Simulation summary

Formula; Symmetry; Case; Method; Result
NaCaLaF₆; P3, No. 143; -3% biaxial strain parallel to (0001), zero out-of-plane strain; DFT (LDA); "ΔE vs. the undeformed cell 16.17 meV per atom; average in-plane normal stress (+ tensile, − compressive) -6.680 GPa"
Cd3HgS2Se2; R3m; +3.38% shear strain between [0001] and [11-20]; r²SCAN+D3(BJ)-ATM; "ΔE vs. the undeformed cell 1.244 meV per atom; shear stress 0.439 GPa"
ilmenite-type LN; -; +2% biaxial strain parallel to (11-20), zero out-of-plane strain; DFT-PBEsol; "ΔE vs. the undeformed cell 4.971 meV per atom; average in-plane normal stress (+ tensile, − compressive) 3.425 GPa"
hexagonal close-packed titanium; -; biaxially strained by +1.2% in the (10-10) plane; EAM (force field); "ΔE vs. the undeformed cell 2.753 meV per atom; average in-plane normal stress (+ tensile, − compressive) 2.046 GPa"
TiS₃ (titanium trisulphide); Cmcm, No. 63; biaxially strained by +1.5% in the (010) plane; DFT (LDA); "ΔE vs. the undeformed cell 4.196 meV per atom; average in-plane normal stress (+ tensile, − compressive) 2.504 GPa"
Ga₂O₃ (gallia); Pbcn, No. 60; +1% axial strain in the [001] direction; DFT (r2SCAN); "ΔE vs. the undeformed cell 0.856 meV per atom; applied uniaxial stress (σ > 0 for tension) 2.894 GPa"
ScAlPAs; R3m; +0.5% biaxial strain in the (11-20) plane; DFT (LDA); "ΔE vs. the undeformed cell 0.415 meV per atom; average in-plane normal stress (+ tensile, − compressive) 0.569 GPa"
BaWSe4; I41/amd; -2% biaxial strain in the (001) plane; DFT-PBEsol; "ΔE vs. the undeformed cell 4.234 meV per atom; average in-plane normal stress (+ tensile, − compressive) -1.035 GPa"
Al₃B₃As₄Sb₂; P3m1, No. 156; biaxially strained by -0.75% in the (0001) plane; DFT (r2SCAN); "ΔE vs. the undeformed cell 1.292 meV per atom; average in-plane normal stress (+ tensile, − compressive) -1.400 GPa"
IrSbP; P21/c; +3% biaxial strain in the (001) plane; DFT-PBEsol; "ΔE vs. the undeformed cell 36.23 meV per atom; average in-plane normal stress (+ tensile, − compressive) 9.961 GPa"
AlBAs₂; P-4m2, No. 115; +1.5% biaxial strain parallel to (001), zero out-of-plane strain; r²SCAN+D3(BJ); "ΔE vs. the undeformed cell 5.451 meV per atom; average in-plane normal stress (+ tensile, − compressive) 3.203 GPa"
D022 VNi₃; -; shear strain of +1.12% between the [100] and [001] directions; MEAM (force field); "ΔE vs. the undeformed cell 0.492 meV per atom; shear stress 1.173 GPa"
Li2O; Fm-3m; +1% uniaxial strain along [001]; WC; "ΔE vs. the undeformed cell 0.458 meV per atom; applied uniaxial stress (σ > 0 for tension) 1.948 GPa"
AgGa₃As₂Se₂; P-4m2, No. 115; +2.4% biaxial strain parallel to (110), zero out-of-plane strain; PET-MAD-S 1.6+D3(BJ) (machine-learned potential); "ΔE vs. the undeformed cell 10.85 meV per atom; average in-plane normal stress (+ tensile, − compressive) 2.924 GPa"
Rb₂Ca₂SbBi; P4mm, No. 99; +1.5% axial strain in the [100] direction; SevenNet-0 (machine-learned potential); "ΔE vs. the undeformed cell 0.513 meV per atom; applied uniaxial stress (σ > 0 for tension) 0.256 GPa"
ThCdNAs; R-3m; +0.75% uniaxial strain along [11-20]; DFT-PBEsol; "ΔE vs. the undeformed cell 0.444 meV per atom; applied uniaxial stress (σ > 0 for tension) 0.940 GPa"
Sr₂ZnTe₂F₂; P-4m2, No. 115; biaxially strained by +1.2% in the (100) plane; SevenNet-0+D3(BJ) (machine-learned potential); "ΔE vs. the undeformed cell 1.430 meV per atom; average in-plane normal stress (+ tensile, − compressive) 0.812 GPa"
ordered Mg₀.₅Zn₀.₅S₀.₅Se₀.₅; R3m, No. 160; biaxially strained by -2.4% in the (10-10) plane; DFT (r2SCAN); "ΔE vs. the undeformed cell 8.713 meV per atom; average in-plane normal stress (+ tensile, − compressive) -2.529 GPa"
monoclinic indium(II) selenide; -; shear strain of +2.25% between the [010] and [100] directions; r²SCAN+D3(BJ); "ΔE vs. the undeformed cell 1.048 meV per atom; shear stress 0.553 GPa"
NaTl₃Br₄; Cmmm, No. 65; under uniaxial strain of +3% in the [010] direction, other dimensions fixed; DFT (r2SCAN); "ΔE vs. the undeformed cell 3.757 meV per atom; applied uniaxial stress (σ > 0 for tension) 1.072 GPa"
Au3NbTe4; P-43m; -2% biaxial strain in the (110) plane; DFT (r2SCAN); "ΔE vs. the undeformed cell 4.783 meV per atom; average in-plane normal stress (+ tensile, − compressive) -1.263 GPa"
K4SeSO6; P3m1; -2% biaxial strain in the (0001) plane; DFT-PBEsol; "ΔE vs. the undeformed cell 2.763 meV per atom; average in-plane normal stress (+ tensile, − compressive) -1.214 GPa"
Ga₂AlB₃N₂P₄; Cm, No. 8; biaxially strained by -0.75% in the (001) plane; DFT-PBEsol; "ΔE vs. the undeformed cell 1.294 meV per atom; average in-plane normal stress (+ tensile, − compressive) -2.137 GPa"
BeZnSTe; R3m, No. 160; +1.6% axial strain in the [0001] direction; DFT (LDA); "ΔE vs. the undeformed cell 2.031 meV per atom; applied uniaxial stress (σ > 0 for tension) 2.059 GPa"